First-principles data

LiAg4Sb [Cmmm] / r2SCAN meta-GGA / E_form: -0.13 eV per atom
Pt5Cu2 [C2/c], (201) surface / r2SCAN meta-GGA / DFT-r2SCAN adsorption energy of atomic carbon: 1.895 eV / DFT-r2SCAN CH3 adsorption energy: 0.24 eV / E_ads(C) − E_ads(CH3) (r²SCAN): 1.65 eV
tetragonal Ga15In16PtSb32 [No. 119] / r²SCAN+rVV10 / magnetic moment: 0.00 μB per atom
orthorhombic FeBaF4 [No. 36] / r2SCAN meta-GGA / B0: 59 GPa
monoclinic B4C (boron carbide) [No. 8] / HSE06 hybrid DFT / computed bandgap: 3.80 eV [observed: B4C (rhombohedral, R-3m): band gap 2.1 eV (298 K, listed as direct)]
stannite SnCdCu2Te4, iron interstitial defect (Fe_i) / the study of a defect (r²SCAN+rVV10, against HSE06's band edges) / defect formation energy E_f (EF at midgap, most favorable chemical potentials): 2.00 eV / formation energy of the interstitial with the Fermi level at midgap, referenced to the pure element: 1.90 eV
Ag2InGaO4 [P-3m1] / r2SCAN meta-GGA / r2SCAN electronic dielectric constant: 5.35
AgAu [R-3m], (01-12) surface / the study of adsorption in the RPA (on RPBE's orbitals and structures) / RPA energy of atop CO relative to its most stable non-atop site: 0.02 eV
tetragonal Sc2GeO2 [No. 139] / r2SCAN meta-GGA / E_form: -2.56 eV per atom
orthorhombic BiMg2O6As [No. 63] / r²SCAN+rVV10 / theoretical density: 5.53 g/cm³ / decomposition energy ΔEd (compound minus competing phases): 19 meV/atom / E_coh per atom: 4.74 eV per atom
orthorhombic Os2YSiC [No. 63], (001) surface / r²SCAN+rVV10 / E_vac − EF: 3.40 eV
orthorhombic Al2ZnPt5 [No. 65], (311) surface / RPBE / E_vac − EF: 4.73 eV